Compound & Space group & Case & Functional & Remark & Result \\
\hline
CaAuB & P-6m2 & fixed CaIrB cell & rVV10 & doubtful & mean Fermi velocity 5.544 10⁵ m/s \\
TiHf2Ga & P4/mmm & - & HSE06 & doubtful & mean Fermi velocity 3.932 10⁵ m/s \\
BaAlZn2 & Fm-3m & - & LDA & - & mean Fermi velocity 8.809 10⁵ m/s \\
Ta2WRu & Fm-3m & - & PBEsol & - & mean Fermi velocity 4.232 10⁵ m/s; shear modulus (Hill average) 128.4 GPa; Young's modulus (Hill average) 333.1 GPa; elastic constant C11 492.4 GPa; elastic constant C12 164.4 GPa; elastic constant C44 108.9 GPa \\
YHfInAl & P4mm & - & r2SCAN & doubtful & mean Fermi velocity 3.517 10⁵ m/s \\
Hf2TiRh & P4/mmm & - & r2SCAN-L & doubtful & mean Fermi velocity 2.599 10⁵ m/s \\
NbW2Mo & F-43m & - & LDA & - & mean Fermi velocity 7.814 10⁵ m/s \\
Ti3Pd & I4/mmm & - & rev-vdW-DF2 & - & mean Fermi velocity 1.836 10⁵ m/s \\
Ni2CuGa & P4/mmm & - & HSE06 & doubtful & mean Fermi velocity 5.663 10⁵ m/s \\
ScAgZnAl & F-43m & - & r2SCAN+rVV10 & - & mean Fermi velocity 8.535 10⁵ m/s \\
MoAl & Fd-3m & - & vdW-DF3-opt1 & doubtful & mean Fermi velocity 4.557 10⁵ m/s \\
ordered Ta0.5Nb0.5Mo & Fm-3m & - & HSEsol+SOC & - & mean Fermi velocity 8.115 10⁵ m/s \\
ScRhAu2 & P4/mmm & - & PBEsol & doubtful & mean Fermi velocity 4.380 10⁵ m/s \\
PdAu3 & I4/mmm & - & LDA & doubtful & mean Fermi velocity 9.467 10⁵ m/s \\
VAgAl2 & P4/mmm & - & HISS+SOC & doubtful & mean Fermi velocity 4.519 10⁵ m/s \\
ordered W0.5Mo0.5Al & Pmmm & - & PBEsol & doubtful & mean Fermi velocity 5.874 10⁵ m/s \\
PtAu3 & C2/m & +2.4% biaxial strain in the (001) plane, other dimensions held & HISS+SOC & - & mean Fermi velocity 9.359 10⁵ m/s; energy relative to the unstrained cell 20.78 meV/atom; mean in-plane stress, positive in tension 7.797 GPa \\
HfAgGa2 & P4/mmm & - & HSE06 & doubtful & mean Fermi velocity 8.769 10⁵ m/s \\
NiAs-type ScTe & - & - & r2SCAN & doubtful & mean Fermi velocity 2.987 10⁵ m/s \\
PtCdAgZn & P4mm & - & vdW-DF3-opt2 & doubtful & mean Fermi velocity 8.401 10⁵ m/s \\
Zn2PtAg & P4/mmm & - & HSE06 & doubtful & mean Fermi velocity 12.82 10⁵ m/s \\
MgYPdRh & F-43m & on the lattice of MgYPdAu & WC & - & mean Fermi velocity 4.692 10⁵ m/s \\
LaSbAs & P-6m2 & - & PBEsol & doubtful & mean Fermi velocity 6.512 10⁵ m/s \\
ordered HfSi0.5Ge0.5 & Amm2 & - & r2SCAN & doubtful & mean Fermi velocity 4.786 10⁵ m/s \\